Simulation summary

- NbMo₃S₇Se (Pm): r2SCAN+rVV10 (remark: doubtful: it includes the strain energy of another functional's geometry) heat of formation -1.07 eV/atom
- LiAgAu₂Br₈ (lithium silver gold bromide) (P1̄): DFT (LDA) (remark: doubtful: it includes the strain energy of another functional's geometry) heat of formation -0.68 eV/atom
- NaMg4LaBi4 (P2/m): PBEsol+D3(BJ) (remark: doubtful: it includes the strain energy of another functional's geometry) heat of formation -0.46 eV/atom
- Ti₂VO₅ (titanium vanadium oxide) (Cmcm): PBE+U heat of formation -3.17 eV/atom
- Ga₃InSb₄ (gallium indium antimonide) (R3m): SCAN (remark: doubtful: it includes the strain energy of another functional's geometry) heat of formation -0.14 eV/atom
- Zn₃HgTe₄ (zinc mercury telluride) (P6₃mc): MACE-MPA-0 (machine-learned potential) heat of formation -0.41 eV/atom
- Ru₃IrO₈ (ruthenium iridium oxide) (Cmmm): DFT-PBE heat of formation -1.00 eV/atom
- ZrTaC₂ (zirconium tantalum carbide) (P2/m): LAK (remark: doubtful: it includes the strain energy of another functional's geometry) heat of formation -0.86 eV/atom
- TaNbRu2 (Pmmm): MACE-MPA-0 (machine-learned potential) heat of formation -0.26 eV/atom
- Pb₂TiSnO₆ (lead titanium tin oxide) (Pmm2): TPSS (remark: doubtful: it includes the strain energy of another functional's geometry) heat of formation -1.90 eV/atom
- CuSn5O6 (P4mm): AM05 (remark: doubtful: it includes the strain energy of another functional's geometry) heat of formation -1.10 eV/atom
- SnSi₂CGe₂ (P3m1): DFT (LDA) (remark: doubtful: it includes the strain energy of another functional's geometry) heat of formation 0.31 eV/atom
- NbSnReWS₈ (Pmm2): PBE+D3(BJ) heat of formation -0.61 eV/atom
- HgSiBi₂ (P3m1): PW91 (remark: doubtful: it includes the strain energy of another functional's geometry) heat of formation 0.37 eV/atom
- AuGaOS (P3m1): SevenNet-l3i5 (machine-learned potential) heat of formation -0.36 eV/atom
- PbPN₃ (Amm2): DFT-PBE (remark: doubtful: it includes the strain energy of another functional's geometry) heat of formation 0.51 eV/atom